First-principles data

Task: estimate the r2SCAN meta-GGA result for MgHgS2 (space group Pmmn) (remark: doubtful: the gap is so narrow that the bands may be crossed or inverted).
Answer: calculated Eg^dir 0.729 eV

Q: What does PET-OMAD-S (machine-learned potential) give for MoAl5 (space group P6_322)?
A: The elastic stiffness coefficient c44 is 99.50 GPa, the Poisson's ratio νH in the Hill approximation is 0.205, the isotropic aggregate VP is 7.715 km/s, the transverse sound velocity vt of the polycrystalline aggregate is 4.701 km/s and the θD^el is 625.1 K.

Task: estimate the GGA-PBEsol result for In2Al5N4As3 (space group Cm) (on the lattice of In2Ga5N4As3).
Answer: calculated bandgap 0.0 eV

Task: estimate the PET-OMAD-S (machine-learned potential) result for YLaAl2Si2 (space group P-3m1).
Answer: ΔEf -0.6 eV per atom

Task: estimate the GGA-PBEsol result for Ti4CAs2N (space group P-3m1).
Answer: average DOS within approximately ±0.2 eV of the Fermi level 0.505 states/eV per atom, arithmetic mean of the Voigt and Reuss shear moduli 89.19 GPa, E_VRH 231.1 GPa, elastic stiffness coefficient c11 254.3 GPa, elastic stiffness coefficient c12 157.8 GPa and elastic stiffness coefficient c13 137.7 GPa

Task: estimate the MS-B86bl result for CsRbCaFI3 (space group Imm2).
Answer: cell volume per atom 44 Å3/atom

Q: What does r2SCAN meta-GGA give for SrSb2SnO6 (space group R3) (+4.5% uniaxial strain along [0001]) (remark: doubtful)?
A: The lowest optical phonon frequency at Γ (imaginary shown as negative) is 59.16 cm^-1, the average ε∞ is 3.458, the n∞ (orientational average) is 1.860 and the double refraction (ne − no) is -0.029.

Task: estimate the r2SCAN meta-GGA result for TaCu2Al3 (space group P4/mmm).
Answer: ρ0 × λ (∥ c) 15.73 10⁻¹⁶ Ω m²

Task: estimate the r2SCAN meta-GGA result for YLuO2H2 (space group P-4m2).
Answer: ΔEf -2.5 eV per atom

Task: estimate the r2SCAN+rVV10 result for Zr2WS2Se4 (space group P3m1).
Answer: lowest optical phonon frequency at Γ (imaginary shown as negative) 22.79 cm^-1

Task: estimate the GGA-PBEsol result for ZrNbSi2 (space group P2_1/m).
Answer: cell volume per atom 16 Å3/atom

Q: What does MACE-MPA-0 (machine-learned potential) give for CsLiH2 (space group R3m)?
A: The cell volume per atom is 19 Å3/atom.

Q: What does r2SCAN meta-GGA give for WCu5 (space group C2/m)?
A: The ΔEf is 0.4 eV per atom.

Task: estimate the r2SCAN meta-GGA result for Co3Ga2Ge (space group Cmmm) (+2.4% shear strain between [100] and [001]) (remark: doubtful: two programs disagree under PBEsol).
Answer: distance from Co to its farthest first-shell neighbor 2.972 angstrom

Task: estimate the r2SCAN meta-GGA result for AgZnIn (space group F-43m).
Answer: lowest optical phonon frequency at Γ (imaginary shown as negative) 106.1 cm^-1, e-ph coupling constant 0.783 and electronic MFP λe (T = 300 K) 8.125 nm

Task: estimate the r2SCAN meta-GGA result for MgCd2Se3 (space group Cc).
Answer: highest Gamma-point phonon wavenumber of the calculated cell 286.1 cm^-1 and alloy formation enthalpy from the F-43m parent compounds CdSe and MgSe 1.206 meV per atom

Task: estimate the GGA-PBEsol result for NiPdSi4 (space group P4/mmm) (remark: doubtful: the cell and its end members may not have kept one structure).
Answer: alloy formation enthalpy from the Fm-3m parent compounds NiSi2 and PdSi2 13.41 meV per atom

Task: estimate the r2SCAN meta-GGA result for TaGe2 (space group I4/mmm).
Answer: average DOS within approximately ±0.2 eV of the Fermi level 0.258 states/eV per atom, Fermi velocity averaged over the Fermi surface 8.467 10⁵ m/s, Drude ħω_p (rms average over x, y and z) 5.828 eV, intraband plasma energy for polarisation parallel to the basal plane 6.269 eV, intraband plasma frequency ωp (E ∥ c) 4.824 eV and direction-averaged resistivity scaling figure of merit (ρ0λ) 13.82 10⁻¹⁶ Ω m²

Q: What does DD-r2SCANH give for cubic CdS (space group F-43m) (under uniaxial strain of -1.5% in the [111] direction)?
A: The calculated bandgap is 2.4 eV.
In the lab, unstrained CdS (sphalerite, F-43m) shows a band gap of 2.42 eV (298 K).

Q: What does r2SCAN meta-GGA give for BeHgCdTe3 (space group Imm2) (using the BeHgZnTe3 cell parameters)?
A: The lowest optical phonon frequency at Γ (imaginary shown as negative) is 12.41 cm^-1.

Q: What does TPSSh give for In4AlGaAs4Sb2 (space group P1)?
A: The calculated bandgap is 0.4 eV.

Task: estimate the PET-OMat-S (machine-learned potential) result for ZnZrO3 (space group R-3) (remark: without LO-TO splitting).
Answer: highest-frequency Γ mode without LO–TO splitting 625 cm^-1

Q: What does GGA-PBEsol give for HfNbC (space group Fmmm)?
A: The isotropic aggregate VP is 5.801 km/s, the transverse sound velocity vt of the polycrystalline aggregate is 3.292 km/s and the θD^el is 458.4 K.

Task: estimate the PET-OMAD-S (machine-learned potential) result for Cu2ZnPbS4 (space group I-42m).
Answer: cell volume per atom 20 Å3/atom